First-principles data

oxygen vacancy (V_O) close to the interface between amorphous La<sub>2</sub>O<sub>3</sub> and amorphous HfO<sub>2</sub>, at a depth of 2.3 Å in amorphous La<sub>2</sub>O<sub>3</sub> from interface 1, 4-fold coordinated by La by HSE06 (remark: one site in one model; shallow levels aren't counted; includes a wider rearrangement of the stack; a lower structure may be missing) -> energetically favored charge state with the Fermi level at the top of the valence band of amorphous La<sub>2</sub>O<sub>3</sub> 2 e, thermodynamically stable charge state for E<sub>F</sub> at the a-La<sub>2</sub>O<sub>3</sub> CBM -2 e